First-principles data

[DFT (r2SCAN)] (Ta₂O₅)₀.₆₀₃(HfO₂)₀.₃₄₇(Lu₂O₃)₀.₀₅ glass (remark: a learned potential made the glass): static dielectric constant = 17.733
[DFT (r2SCAN)] La₀.₄₆Hf₀.₃₈Si₀.₁₆O₁.₆₁₅N₀.₁₀₃ glass (remark: a learned potential made the glass): static dielectric constant = 19.254
[DFT (r2SCAN)] (SiO₂)₀.₇₆₅(Y₂O₃)₀.₁₆(B₂O₃)₀.₀₇₄ glass (remark: a learned potential made the glass): static dielectric constant = 7.151
[DFT (r2SCAN)] (Al₂O₃)₀.₆₃₉(HfO₂)₀.₁₈(TiO₂)₀.₁₈ glass (remark: a learned potential made the glass): static dielectric constant = 11.314
[DFT (r2SCAN)] (SiO₂)₀.₆₃₉(Y₂O₃)₀.₂₁₁(Al₂O₃)₀.₁₅ glass (remark: a learned potential made the glass): static dielectric constant = 9.295
[DFT (r2SCAN)] (Al₂O₃)₀.₃₄₂(ZrO₂)₀.₃₇₆(SrO)₀.₂₈₂ glass (remark: a learned potential made the glass): static dielectric constant = 12.209
[DFT (r2SCAN)] (HfO₂)₀.₅₄(ZrO₂)₀.₄₆ glass (remark: a learned potential made the glass): static dielectric constant = 20.284
[DFT (r2SCAN)] (GeO₂)₀.₂₂(TeO₂)₀.₇₈ glass (remark: a learned potential made the glass): static dielectric constant = 16.393